Computed values

tetragonal Y$_{5}$AuAl$_{4}$ in P4/mmm | DFT-r2SCAN | width of hyperbolic range: 0.00 eV | mean interband ε2 from 800 to 2500 nm: 31